Simulation summary

Compound; Space group; Case; Theory; Remark; Result
ScFeGe (scandium iron germanide); P31m, trigonal; molybdenum replacing iron, 1-in-9 replacement; DFT-r2SCAN; -; "average DOS within approximately ±0.4 eV of the Fermi level 0.542 states/eV per atom; degree of spin polarisation around EF -30.68 %; total spin moment per cell 21.42 μB; maximum site-projected spin moment 2.930 μB"
face-centered cubic palladium; -; copper substitutional, doped with 6.25% copper; WC; doubtful; average DOS within approximately ±0.4 eV of the Fermi level 1.520 states/eV per atom
Mg; Fm-3m; Ga substituting for Mg, 1 in 27; DFT-PBEsol; -; average DOS within approximately ±0.4 eV of the Fermi level 0.445 states/eV per atom
GeSi3C3Sn; P3m1, trigonal; gallium replacing germanium, 1-in-4 replacement; RPBE; doubtful; average DOS within approximately ±0.4 eV of the Fermi level 0.135 states/eV per atom
LaGeSi; F222, orthorhombic; -; DFT-PBE; -; average DOS within approximately ±0.4 eV of the Fermi level 0.467 states/eV per atom
AgAl intermetallic; P-6m2, hexagonal; neutral aluminum on the silver site, 36-atom simulation cell; DFT-PBE; -; average DOS within approximately ±0.4 eV of the Fermi level 0.291 states/eV per atom
TaWSSe3; P3m1, trigonal; vanadium replacing tantalum, 1-in-4 replacement; PBE+D3(BJ); -; "average DOS within approximately ±0.4 eV of the Fermi level 0.325 states/eV per atom; degree of spin polarisation around EF -2.72 %; total spin moment per cell 1.93 μB; maximum site-projected spin moment 1.034 μB"
GeSi7; R3; As substituting for Si (site 1 of 3), under -1.5% of biaxial strain in the (0001) plane ({111} on the underlying cubic axes), 1 in 28; DFT (LDA); -; average DOS within approximately ±0.4 eV of the Fermi level 0.195 states/eV per atom
Nb3CN2; Amm2, orthorhombic; -; DFT-r2SCAN; -; average DOS within approximately ±0.4 eV of the Fermi level 0.400 states/eV per atom
Ga3AlN3As; P3m1, trigonal; neutral vacant gallium site (next to 3 N), 32-atom simulation cell; DFT (LDA); -; average DOS within approximately ±0.4 eV of the Fermi level 0.146 states/eV per atom
Heusler LiPd2Ge; Fm-3m; neutral Li-on-Pd antisite, 32-atom cell; DFT-PBEsol; doubtful: the average over energy may be far from the value at the Fermi level itself, and can even change the other way; average DOS within approximately ±0.4 eV of the Fermi level 0.399 states/eV per atom
Ti4AlN5 (titanium aluminum nitride); R-3m, rhombohedral; -; DFT-r2SCAN; -; average DOS within approximately ±0.4 eV of the Fermi level 0.312 states/eV per atom
BaIn2Al2 intermetallic; Imm2, orthorhombic; -; DFT-r2SCAN; -; average DOS within approximately ±0.4 eV of the Fermi level 0.264 states/eV per atom
NaCl-type yttrium monoselenide; -; -; DFT-PBEsol; -; average DOS within approximately ±0.4 eV of the Fermi level 0.497 states/eV per atom
NbWSSe3; P3m1, trigonal; bismuth replacing selenium (site 2 of 3), doped with 16.7% bismuth; GFN1-xTB (tight binding); -; average DOS within approximately ±0.4 eV of the Fermi level 0.610 states/eV per atom
C15 HfZn2; -; -; vdW-DF-cx; doubtful; average DOS within approximately ±0.4 eV of the Fermi level 0.886 states/eV per atom